Simulation summary

GGA-PBEsol run on CsNaLi2Cl6 (#123), at 4.5 GPa finished: lattice parameter a = 4.676 angstrom, c-axis lattice parameter = 9.218 angstrom, ρ_calc = 3.151 g/cm3, mean nearest-neighbour (NN) spacing = 2.497 angstrom, average Cs-site bond length (12 nearest neighbors) = 3.440 angstrom
PBE+D3(BJ) run on VSnS4 (#156) finished: E_form = -0.7 eV/atom
r²SCAN run on caesium lead bromide (#221), on the lattice of CsPbI3 finished: calculated direct band gap = 2.591 eV
DFT-LDA run on Ti2CSn MAX phase finished: DOS within ~0.2 eV of EF = 0.466 states/eV per atom
MACE-MPA-0 (machine-learned potential) run on B20 nickel monosilicide (#198) finished: E_form = -0.5 eV/atom; vs measured: NiSi (Pnma): formation enthalpy -20.6 kcal/mol (298 K)
PW91 run on Ba2TiTaO6 (#123) (remark: without LO-TO splitting) finished: highest optical phonon frequency at Γ = 580 cm^-1
GGA-PBE run on Y2ScInN4 (#119) finished: calculated band gap = 0.8 eV
r²SCAN run on Fe6Co5Ni (#65), -1% biaxial strain in the (001) plane finished: net magnetization = 2.3 Bohr magnetons per atom
revTPSS run on BaPbZr2O6 (#121) finished: calculated direct band gap = 3.441 eV
PET-MAD-S 1.6 (machine-learned potential) run on InBeN (P21/c) finished: incompressibility = 68 GPa
PBE+U run on SrCuMnF7 (#5) finished: maximum local spin moment = 3.840 μ_B
GGA-PBEsol run on zinc-blende SiGe, -1.6% biaxial strain in the (001) plane finished: ΔE vs. the undeformed cell = 5.468 meV per atom, mean in-plane stress (negative in compression) = -2.557 GPa